Task: estimate the r²SCAN with spin–orbit coupling result for Fe5Ir (Cmmm).
Answer: orbital moment μ_L of Ir for b-axis magnetisation 0.058 μB and Ir orbital magnetic moment (spin quantization axis along a) 0.073 μB

Task: estimate the r²SCAN with spin–orbit coupling result for orthorhombic CrCo₂ (#63).
Answer: m_orb(Cr) for M ∥ [120] -0.007 μB and orbital moment μ_L of Cr for spins parallel to the c axis -0.010 μB

Q: What does r²SCAN with spin–orbit coupling give for SrCrNiAs2 (I-4m2)?
A: The orbital moment μ_L of Cr for spins parallel to the c axis is -0.008 μB, the orbital moment μ_L of As for spins parallel to the c axis is 0.003 μB, the Cr orbital magnetic moment (spin quantization axis along a) is 0.000 μB and the As orbital magnetic moment (spin quantization axis along a) is 0.005 μB.

Task: estimate the r²SCAN with spin–orbit coupling result for monoclinic Ti₄Co₂In₅ (#10).
Answer: m_orb(Co) for M ∥ [0.41 0 1] 0.042 μB and m_orb(Co) for M ∥ [1 0 −0.21] 0.034 μB

Task: estimate the r²SCAN with spin–orbit coupling result for orthorhombic VCrNiIr (#47).
Answer: Ir orbital magnetic moment (spin quantization axis along a) -0.012 μB and orbital moment μ_L of Cr for b-axis magnetisation -0.008 μB

Task: estimate the r²SCAN with spin–orbit coupling result for TaFeNiPt (Pmmm).
Answer: orbital moment μ_L of Fe for b-axis magnetisation 0.034 μB

Q: What does r²SCAN with spin–orbit coupling give for hexagonal HfCrC (#189)?
A: The orbital moment μ_L of Hf for spins parallel to the c axis is -0.020 μB, the orbital moment μ_L of Cr for spins parallel to the c axis is -0.015 μB, the Hf orbital magnetic moment (spin quantization axis along a) is -0.017 μB and the Cr orbital magnetic moment (spin quantization axis along a) is -0.017 μB.

Task: estimate the r²SCAN with spin–orbit coupling result for Mn2Ni3Rh3 (Pmmm).
Answer: orbital moment μ_L of Mn for b-axis magnetisation 0.026 μB and Mn orbital magnetic moment (spin quantization axis along a) 0.021 μB

Q: What does r²SCAN with spin–orbit coupling give for rhombohedral Bi₆MnTe₁₀ (#166)?
A: The orbital moment μ_L of Mn for spins parallel to the c axis is 0.025 μB and the Mn orbital magnetic moment (spin quantization axis along a) is 0.022 μB.

Q: What does r²SCAN with spin–orbit coupling give for trigonal SrRuTaO₆ (#149)?
A: The orbital moment μ_L of Ru for spins parallel to the c axis is -0.017 μB and the Ru orbital magnetic moment (spin quantization axis along a) is -0.018 μB.

Task: estimate the r²SCAN with spin–orbit coupling result for hexagonal VCrB₄ (#191).
Answer: orbital moment μ_L of Cr for spins parallel to the c axis -0.016 μB and Cr orbital magnetic moment (spin quantization axis along a) -0.017 μB

Q: What does r²SCAN with spin–orbit coupling give for Fe2Rh4Ir3 (C2/m)?
A: The m_orb(Fe) for M ∥ [0.56 0 1] is 0.084 μB and the orbital moment μ_L of Fe for b-axis magnetisation is 0.078 μB.

Q: What does r²SCAN with spin–orbit coupling give for monoclinic CrRh (#12)?
A: The m_orb(Cr) for M ∥ [−0.14 1 −0.51] is 0.008 μB, the m_orb(Rh) for M ∥ [−0.14 1 −0.51] is 0.012 μB, the m_orb(Cr) for M ∥ [1 0.37 0.05] is 0.000 μB and the m_orb(Rh) for M ∥ [1 0.37 0.05] is 0.010 μB.

Q: What does r²SCAN with spin–orbit coupling give for rhombohedral ScMo₂Fe₉ (#166)?
A: The orbital moment μ_L of Mo for spins parallel to the c axis is 0.005 μB and the Mo orbital magnetic moment (spin quantization axis along a) is 0.009 μB.

Q: What does r²SCAN with spin–orbit coupling give for monoclinic Y₂CoSi₂ (#12)?
A: The m_orb(Co) for M ∥ [1 0 −0.22] is 0.055 μB and the m_orb(Co) for M ∥ [0.61 0 1] is 0.044 μB.

Q: What does r²SCAN with spin–orbit coupling give for tetragonal MnPd₄PtP (#123)?
A: The orbital moment μ_L of Mn for spins parallel to the c axis is 0.021 μB, the orbital moment μ_L of Pt for spins parallel to the c axis is 0.010 μB, the Mn orbital magnetic moment (spin quantization axis along a) is 0.019 μB and the Pt orbital magnetic moment (spin quantization axis along a) is 0.017 μB.

Q: What does r²SCAN with spin–orbit coupling give for Ni3Pt (I4/mmm)?
A: The orbital moment μ_L of Pt for spins parallel to the c axis is 0.109 μB and the m_orb(Pt) for M ∥ [110] is 0.112 μB.

Q: What does r²SCAN with spin–orbit coupling give for cubic Co₂ZnSi (#225)?
A: The orbital moment μ_L of Co for spins parallel to the c axis is 0.020 μB and the Co orbital magnetic moment (spin quantization axis along a) is 0.024 μB.

Q: What does r²SCAN with spin–orbit coupling give for hexagonal Zr₂CrFe₃ (#194)?
A: The orbital moment μ_L of Zr for spins parallel to the c axis is -0.009 μB, the orbital moment μ_L of Fe for spins parallel to the c axis is 0.047 μB and the Fe orbital magnetic moment (spin quantization axis along a) is 0.042 μB.

Task: estimate the r²SCAN with spin–orbit coupling result for rhombohedral SrCoNi₂ (#166).
Answer: orbital moment μ_L of Co for spins parallel to the c axis 0.055 μB

Task: estimate the r²SCAN with spin–orbit coupling result for orthorhombic Fe₅Co₆Al (#71).
Answer: orbital moment μ_L of Al for spins parallel to the c axis -0.002 μB and orbital moment μ_L of Al for b-axis magnetisation -0.002 μB

Q: What does r²SCAN with spin–orbit coupling give for rhombohedral Mg₂AlCr₃S₈ (#166)?
A: The orbital moment μ_L of Cr for spins parallel to the c axis is -0.016 μB and the Cr orbital magnetic moment (spin quantization axis along a) is -0.016 μB.

Task: estimate the r²SCAN with spin–orbit coupling result for monoclinic FeCrO₄F (#15).
Answer: m_orb(Fe) for M ∥ [1 0 0.62] 0.014 μB and orbital moment μ_L of Fe for b-axis magnetisation 0.014 μB

Q: What does r²SCAN with spin–orbit coupling give for tetragonal SrFe₂As₂ (#139)?
A: The m_orb(Fe) for M ∥ [1 1̄ 0] is 0.068 μB and the orbital moment μ_L of Fe for spins parallel to the c axis is 0.066 μB.

Q: What does r²SCAN with spin–orbit coupling give for tetragonal Sc₂MnZnC (#123)?
A: The orbital moment μ_L of Mn for spins parallel to the c axis is 0.012 μB and the Mn orbital magnetic moment (spin quantization axis along a) is 0.004 μB.

Q: What does r²SCAN with spin–orbit coupling give for MnAl2TeO8 (Cmmm)?
A: The m_orb(Mn) for M ∥ [0.17 1 0] is -0.015 μB and the m_orb(Mn) for M ∥ [1 −0.16 0] is -0.019 μB.

Task: estimate the r²SCAN with spin–orbit coupling result for orthorhombic Ta₆Fe₅Ru (#65).
Answer: orbital moment μ_L of Ru for b-axis magnetisation 0.009 μB

Q: What does r²SCAN with spin–orbit coupling give for tetragonal MnIr₅Al₄ (#123)?
A: The orbital moment μ_L of Mn for spins parallel to the c axis is 0.045 μB and the Mn orbital magnetic moment (spin quantization axis along a) is 0.045 μB.

Q: What does r²SCAN with spin–orbit coupling give for orthorhombic Sr₃Y₂BiCu₃FeO₁₂ (#38)?
A: The Fe orbital magnetic moment (spin quantization axis along a) is 0.016 μB and the orbital moment μ_L of Fe for b-axis magnetisation is 0.016 μB.

Task: estimate the r²SCAN with spin–orbit coupling result for tetragonal MnAl₅ (#140).
Answer: orbital moment μ_L of Mn for spins parallel to the c axis 0.024 μB and Mn orbital magnetic moment (spin quantization axis along a) 0.021 μB

Task: estimate the r²SCAN with spin–orbit coupling result for tetragonal Ti₂FeNiIr₂Ga₂ (#115).
Answer: orbital moment μ_L of Ti for spins parallel to the c axis 0.001 μB, orbital moment μ_L of Fe for spins parallel to the c axis 0.038 μB, orbital moment μ_L of Ni for spins parallel to the c axis 0.011 μB, Ti orbital magnetic moment (spin quantization axis along a) 0.002 μB, Fe orbital magnetic moment (spin quantization axis along a) 0.039 μB and Ni orbital magnetic moment (spin quantization axis along a) 0.011 μB

Task: estimate the r²SCAN with spin–orbit coupling result for HfFe2P2 (P-3m1).
Answer: m_orb(Fe) for M ∥ [0.50 1 −0.16] 0.068 μB and Fe orbital magnetic moment (spin quantization axis along a) 0.064 μB